First-principles data

compound & symmetry & system & theory & remark & result \\
\hline
VCoIrSi3 & R3m, No. 160 & 1/1 SL & SevenNet-0 (machine-learned potential) & doubtful: it relaxed to a cell whose proportions differ from the given one's by over 8% & elastic constant C11 227.7 GPa; elastic constant C12 174.9 GPa; elastic constant C13 89.79 GPa; elastic constant C33 116.3 GPa; elastic constant C44 -145.1 GPa; highest zone-centre vibration of the computed cell 413.1 cm⁻¹ \\
TiNbAl2 & P4/mmm & 3 + 3 superlattice & HSE06 & - & elastic constant C11 301.5 GPa; elastic constant C12 46.95 GPa; elastic constant C13 86.41 GPa; elastic constant C33 218.5 GPa; elastic constant C44 121.6 GPa \\
Cs5KSbAs & P-6m2, No. 187 & 1/1 SL & PET-OMat-S (machine-learned potential) & - & elastic constant C11 8.53 GPa; elastic constant C12 13.39 GPa; elastic constant C13 3.98 GPa; elastic constant C33 19.52 GPa; elastic constant C44 3.73 GPa; highest zone-centre vibration of the computed cell 93.08 cm⁻¹ \\
AgInSeS & R-3m, No. 166 & 2/2 SL & PET-OMat-S (machine-learned potential) & - & elastic constant C11 103.0 GPa; elastic constant C12 47.82 GPa; elastic constant C13 43.65 GPa; elastic constant C33 86.95 GPa; elastic constant C44 -14.03 GPa \\
HfPdNiZn & F-43m, No. 216 & - & MACE-MPA-0 (machine-learned potential) & - & elastic constant C11 129.8 GPa; elastic constant C12 143.8 GPa; elastic constant C44 51.35 GPa; highest zone-centre vibration of the computed cell 156.6 cm⁻¹ \\
Co3Pt & I4/mmm & - & PBEsol & - & elastic constant C11 321.1 GPa; elastic constant C12 206.3 GPa; elastic constant C13 194.6 GPa; elastic constant C33 345.6 GPa; elastic constant C44 149.2 GPa; Poisson's ratio (Hill average) 0.305 \\
HfTiAs & I4/mmm & 1 + 1 superlattice & PET-OMAD-S (machine-learned potential) & - & elastic constant C11 158.5 GPa; elastic constant C12 107.2 GPa; elastic constant C13 77.52 GPa; elastic constant C33 244.6 GPa; elastic constant C44 -0.55 GPa; highest zone-centre vibration of the computed cell 260.7 cm⁻¹ \\
NbAl & P4/mmm & - & PET-OMat-S (machine-learned potential) & - & elastic constant C11 300.9 GPa; elastic constant C12 42.60 GPa; elastic constant C13 106.1 GPa; elastic constant C33 192.1 GPa; elastic constant C44 88.79 GPa \\
TaMoCu3Ni3 & P-6m2 & 1 + 1 superlattice & EAM (force field) & - & elastic constant C11 59.90 GPa; elastic constant C12 326.1 GPa; elastic constant C13 81.48 GPa; elastic constant C33 300.3 GPa; elastic constant C44 30.32 GPa; highest zone-centre vibration of the computed cell 280.3 cm⁻¹ \\
WFePt2 & P4/mmm, No. 123 & - & PBEsol & - & elastic constant C11 549.5 GPa; elastic constant C12 80.59 GPa; elastic constant C13 185.0 GPa; elastic constant C33 406.6 GPa; elastic constant C44 156.3 GPa; Poisson's ratio (Hill average) 0.275 \\
Cu2CrSbTe4 & R-3m, No. 166 & 1/1 SL & PBEsol & - & elastic constant C11 49.56 GPa; elastic constant C12 20.16 GPa; elastic constant C13 41.57 GPa; elastic constant C33 158.6 GPa; elastic constant C44 0.17 GPa; largest spin moment on one atom 3.150 μB \\
T-YTaO4 & - & - & SevenNet-0 (machine-learned potential) & - & elastic constant C11 219.7 GPa; elastic constant C12 123.9 GPa; elastic constant C13 68.45 GPa; elastic constant C33 193.3 GPa; elastic constant C44 26.60 GPa; highest zone-centre vibration of the computed cell 788.6 cm⁻¹ \\
Zr4MnFeZn2 & P4/mmm & 1 + 1 superlattice & SevenNet-l3i5 (machine-learned potential) & - & elastic constant C11 181.5 GPa; elastic constant C12 121.5 GPa; elastic constant C13 118.1 GPa; elastic constant C33 173.6 GPa; elastic constant C44 -10.80 GPa \\
AgInS2 & R-3m, No. 166 & - & PBEsol & - & elastic constant C11 132.2 GPa; elastic constant C12 62.58 GPa; elastic constant C13 62.81 GPa; elastic constant C33 109.5 GPa; elastic constant C44 -3.55 GPa \\
SrSnN2 & I-42d, No. 122 & - & PET-OMat-S (machine-learned potential) & - & elastic constant C11 202.5 GPa; elastic constant C12 59.06 GPa; elastic constant C13 57.00 GPa; elastic constant C33 74.84 GPa; elastic constant C44 49.03 GPa; highest zone-centre vibration of the computed cell 622.8 cm⁻¹ \\
SrMg2As2 & I4/mmm, No. 139 & - & PET-MAD-S 1.6 (machine-learned potential) & - & elastic constant C11 109.3 GPa; elastic constant C12 13.49 GPa; elastic constant C13 17.77 GPa; elastic constant C33 87.80 GPa; elastic constant C44 -1.47 GPa; highest zone-centre vibration of the computed cell 325.1 cm⁻¹ \\